{"formula": "CsScHgF6", "sg": "P312", "case": "neutral F interstitial, 27-atom cell", "xc": "r2SCAN meta-GGA", "largest displacement of a host atom [angstrom]": 0.902}
{"formula": "ZrTa₃C₄", "sg": "No. 166", "case": "neutral O interstitial defect, supercell size: 32 atoms", "xc": "r2SCAN meta-GGA", "largest displacement of a host atom [angstrom]": 0.213}
{"formula": "Sc₆IrO₁₂", "sg": "No. 148", "case": "neutral interstitial Ir, supercell size: 38 atoms", "xc": "r2SCAN meta-GGA", "largest displacement of a host atom [angstrom]": 0.357}
{"formula": "Y₈Ge₃TeSe₄", "sg": "No. 166", "case": "neutral interstitial Y, supercell size: 32 atoms", "xc": "r2SCAN meta-GGA", "largest displacement of a host atom [angstrom]": 0.536}
{"formula": "BeCu₂I₄", "sg": "No. 121", "case": "neutral interstitial I, supercell size: 35 atoms", "xc": "r2SCAN meta-GGA", "largest displacement of a host atom [angstrom]": 1.198}
{"formula": "Mg₂Cu₃Ge", "sg": "No. 166", "case": "neutral B interstitial defect, supercell size: 24 atoms", "xc": "r2SCAN meta-GGA", "largest displacement of a host atom [angstrom]": 0.711}
{"formula": "Sc14HfTi", "sg": "Amm2", "case": "neutral C interstitial, 32-atom cell", "xc": "r2SCAN meta-GGA", "largest displacement of a host atom [angstrom]": 0.116}
{"formula": "ZrSiC₂", "sg": "No. 156", "case": "neutral Li interstitial defect, supercell size: 36 atoms", "xc": "r2SCAN meta-GGA", "largest displacement of a host atom [angstrom]": 0.126}
{"formula": "LaMn4Al8", "sg": "I4/mmm", "case": "neutral La interstitial, 26-atom cell", "xc": "DFT (PBEsol)", "remark": "not the ground state", "largest displacement of a host atom [angstrom]": 1.199}
{"formula": "La2AuCu2", "sg": "P4/mbm", "case": "neutral Cu interstitial, 30-atom cell", "xc": "r2SCAN meta-GGA", "largest displacement of a host atom [angstrom]": 1.111}
{"formula": "K₄CdCl₆", "sg": "No. 167", "case": "neutral Cl vacancy, supercell size: 44 atoms", "xc": "r2SCAN meta-GGA", "largest displacement of a host atom [angstrom]": 0.266}
{"formula": "Ta2WSe2Te4", "sg": "P3m1", "case": "neutral Ta-on-Te antisite (site 3 of 4), 36-atom cell", "xc": "r²SCAN+rVV10", "largest displacement of a host atom [angstrom]": 0.213}
{"formula": "Y₆TaNbO₁₄", "sg": "No. 12", "case": "neutral O vacancy (site 1 of 5), supercell size: 44 atoms", "xc": "HSE06 hybrid DFT", "largest displacement of a host atom [angstrom]": 0.371}
{"formula": "CsIrS₂", "sg": "No. 194", "case": "neutral Cu interstitial defect, supercell size: 32 atoms", "xc": "r2SCAN meta-GGA", "largest displacement of a host atom [angstrom]": 0.637}
{"formula": "Zr₄GaSb", "sg": "No. 124", "case": "neutral H interstitial defect, supercell size: 24 atoms", "xc": "r2SCAN meta-GGA", "largest displacement of a host atom [angstrom]": 0.057}
{"formula": "CdZn₃S₃Se", "sg": "No. 38", "case": "neutral Li interstitial defect, supercell size: 32 atoms", "xc": "r2SCAN meta-GGA", "largest displacement of a host atom [angstrom]": 0.128}